{"formula": "ScMoN2", "sg": "F-43m", "xc": "r²SCAN", "ΔEf [eV/atom]": -1.4}
{"formula": "rhombohedral Mn₂Ti₃N₅", "sg": "R-3m, rhombohedral", "xc": "r²SCAN", "ΔEf [eV/atom]": -1.4}
{"formula": "orthorhombic In₂RuO₆", "sg": "P2₁2₁2, orthorhombic", "xc": "r²SCAN", "ΔEf [eV/atom]": -1.4}
{"formula": "orthorhombic Be₉BO₉N", "sg": "Pmm2, orthorhombic", "xc": "r²SCAN", "ΔEf [eV/atom]": -2.8}
{"formula": "orthorhombic NiZrSnO₆", "sg": "Pna2₁, orthorhombic", "xc": "r²SCAN+U+rVV10", "ΔEf [eV/atom]": -2.1}
{"formula": "monoclinic Ca₄TiO₅", "sg": "C2/m, monoclinic", "xc": "r²SCAN", "ΔEf [eV/atom]": -3.1}
{"formula": "tetragonal Mn₄Ir₃Al₄", "sg": "I4mm, tetragonal", "xc": "r²SCAN", "ΔEf [eV/atom]": -0.6}
{"formula": "Ca2Cu3Mn3Tc8O24", "sg": "Pm-3", "xc": "HSE", "ΔEf [eV/atom]": -1.7}
{"formula": "InW6O6", "sg": "P-31m", "xc": "r²SCAN", "ΔEf [eV/atom]": -1.4}
{"formula": "orthorhombic MnCu₂", "sg": "Cmme, orthorhombic", "xc": "r²SCAN", "ΔEf [eV/atom]": 0.0}
{"formula": "rhombohedral GdAlO₂", "sg": "R-3m, rhombohedral", "xc": "r²SCAN", "ΔEf [eV/atom]": -2.8}
{"formula": "orthorhombic SnGeO", "sg": "Cmcm, orthorhombic", "xc": "r²SCAN+rVV10", "ΔEf [eV/atom]": -0.9}
{"formula": "rhombohedral TiCo₂Be", "sg": "R-3m, rhombohedral", "xc": "r²SCAN", "ΔEf [eV/atom]": -0.2}
{"formula": "monoclinic Ba₃ZrO₅", "sg": "C2/m, monoclinic", "xc": "r²SCAN", "ΔEf [eV/atom]": -3.2}
{"formula": "tetragonal KTi₂F₇", "sg": "I4/mmm, tetragonal", "xc": "r²SCAN+U", "ΔEf [eV/atom]": -3.5}
{"formula": "AgAlO2", "sg": "Pna21", "xc": "r²SCAN", "ΔEf [eV/atom]": -2.1}
{"formula": "monoclinic Bi₂O(SeO₃)Se", "sg": "P2₁, monoclinic", "xc": "r²SCAN+rVV10", "ΔEf [eV/atom]": -1.0}
{"formula": "monoclinic GeRu₂O₆", "sg": "P2₁/c, monoclinic", "xc": "r²SCAN", "ΔEf [eV/atom]": -1.4}
{"formula": "monoclinic Ti₂MoTe₄", "sg": "P2₁/m, monoclinic", "xc": "r²SCAN", "ΔEf [eV/atom]": -0.6}
{"formula": "CrB", "sg": "Pnma", "xc": "r²SCAN", "ΔEf [eV/atom]": -0.4, "lab value": "CrB (orthorhombic, Cmcm): formation enthalpy = -75.4 kJ/mol, or -0.391 eV/atom"}
{"formula": "hexagonal Sc₂ZrNi₃Si₃", "sg": "P-6m2, hexagonal", "xc": "r²SCAN", "ΔEf [eV/atom]": -0.8}
{"formula": "monoclinic AlWO₂Cl₄", "sg": "C2/m, monoclinic", "xc": "r²SCAN+U+rVV10", "ΔEf [eV/atom]": -1.8}
{"formula": "rhombohedral NiCr₃O₆", "sg": "R-3, rhombohedral", "xc": "r²SCAN+U", "ΔEf [eV/atom]": -2.0}
{"formula": "B1 InN", "xc": "r²SCAN", "ΔEf [eV/atom]": 0.1, "lab value": "InN (P63mc): formation enthalpy = -4.8 kcal/mol (298 K)"}
{"formula": "monoclinic VSb₃S₆", "sg": "P2₁/m, monoclinic", "xc": "r²SCAN+rVV10", "ΔEf [eV/atom]": -0.5}
{"formula": "hexagonal Cu₁₇Sn₁₆", "sg": "P-6m2, hexagonal", "xc": "r²SCAN", "ΔEf [eV/atom]": 0.0}
{"formula": "tetragonal ScTa₂CoOs₄B₂", "sg": "P4/mbm, tetragonal", "xc": "r²SCAN", "ΔEf [eV/atom]": -0.5}
{"formula": "triclinic Ga₆B", "sg": "P-1, triclinic", "xc": "r²SCAN", "ΔEf [eV/atom]": 0.1}
{"formula": "monoclinic ordered BiSbTe₀.₅Se₂.₅", "sg": "P2₁/m, monoclinic", "xc": "r²SCAN+rVV10", "ΔEf [eV/atom]": -0.3}
{"formula": "orthorhombic BeScON", "sg": "Pca2₁, orthorhombic", "xc": "r²SCAN", "ΔEf [eV/atom]": -2.5}
{"formula": "monoclinic K₃CuSb₂", "sg": "P2₁, monoclinic", "xc": "r²SCAN", "ΔEf [eV/atom]": -0.4}
{"formula": "triclinic Cu₂IrO₅", "sg": "P1, triclinic", "xc": "r²SCAN", "ΔEf [eV/atom]": -0.7}